DFT results

compound	symmetry	case	functional	remark	surface energy [J/m^2]
Bi3VO7(010)	No. 2	-	r²SCAN+rVV10	-	0.52
LiAsF6·H2O(301)	No. 74	-	r²SCAN+rVV10	-	0.36
MoCr3	Cmcm	(111) surface	r2SCAN	-	2.89
Nb11W5	Pm-3m	(211) surface	r2SCAN	-	2.88
BaSrPb2O6(100)	No. 225	-	r2SCAN	perhaps lowered by a distortion	0.85
Cu6Sn5(20-1)	No. 15	-	r2SCAN	-	0.83
Y2FeCrO6(11-3)	No. 14	-	r²SCAN+U	-	1.51
CsTlTe5(131)	No. 63	-	r²SCAN+rVV10	-	0.28
SrRh6Si4(21-31)	No. 187	-	r2SCAN	-	1.91
ReSi(201)	No. 198	-	r2SCAN	-	2.61
Dy6Ni2Ga(100)	No. 71	no spin	r2SCAN	-	1.18
Ba2NdAlO5(10-1)	No. 4	-	r2SCAN	-	0.88
Sc5CS4	I4/m	(001) surface	r2SCAN	-	0.69
Fe8Ga	I4/mmm	(001) surface	r2SCAN	-	2.24
Pm2Ag(001)	No. 123	-	r2SCAN	-	0.91
A15 Ta3Sb(211)	-	-	r2SCAN	-	2.06
Sm3TiSb5(11-21)	No. 193	-	PBEsol	-	0.89
Ni4AlSi3(01-12)	No. 146	no spin	r2SCAN	-	1.47
CoRu6Si(111)	No. 123	-	r2SCAN	-	2.36
Sr2Cu2In	Immm	(001) surface	r2SCAN	-	0.66
Heusler Co2FeSn(110)	-	-	r2SCAN	-	1.72
BiNiTe(110)	No. 31	no spin	r²SCAN+rVV10	-	0.64
Cd2Ge2AsP3(40-1)	No. 5	-	r2SCAN	-	0.73
Cu2SiTe3(010)	No. 9	-	r²SCAN+rVV10	-	0.53